Computed values

orthorhombic AuSnSb (space group Pmn2₁)
functional: DFT (LDA)
density of electronic states g(E) within roughly 0.2 eV on either side of the Fermi level: 0.395 states/eV per atom

TaIrCu (space group Imm2)
functional: DFT (PBEsol)
density of electronic states g(E) within roughly 0.2 eV on either side of the Fermi level: 0.511 states/eV per atom
⟨v_F⟩: 4.845 10⁵ m/s
arithmetic mean of the Voigt and Reuss shear moduli: 99.32 GPa
Young's modulus (Voigt–Reuss–Hill average): 264.2 GPa
Drude plasma energy ħω_p averaged over directions: 5.023 eV
direction-averaged resistivity scaling figure of merit (ρ_0λ): 10.64 10⁻¹⁶ Ω m²

hexagonal PbSn (space group P6̄m2)
functional: HLE17
density of electronic states g(E) within roughly 0.2 eV on either side of the Fermi level: 0.146 states/eV per atom

cubic Cr₃Si (space group Pm3̄n), -2.4% equibiaxial strain in (001)
functional: DFT (PBEsol)
density of electronic states g(E) within roughly 0.2 eV on either side of the Fermi level: 0.633 states/eV per atom
strain energy E_s: 24.93 meV atom⁻¹
average in-plane stress (σ_xx + σ_yy)/2 (tensile > 0): -15.69 GPa

trigonal TaWSe₃Te (space group P3m1)
functional: r²SCAN+rVV10
density of electronic states g(E) within roughly 0.2 eV on either side of the Fermi level: 0.492 states/eV per atom

tetragonal MgLaCuGa₂ (space group I4̄m2)
functional: LAK
density of electronic states g(E) within roughly 0.2 eV on either side of the Fermi level: 0.417 states/eV per atom

tetragonal La₃Au (space group P4/mmm)
functional: DFT (LDA)
density of electronic states g(E) within roughly 0.2 eV on either side of the Fermi level: 1.507 states/eV per atom
⟨v_F⟩: 2.891 10⁵ m/s

tetragonal Ti₄MoRu₃ (space group P4/mmm)
functional: PBEsol+SOC
density of electronic states g(E) within roughly 0.2 eV on either side of the Fermi level: 0.617 states/eV per atom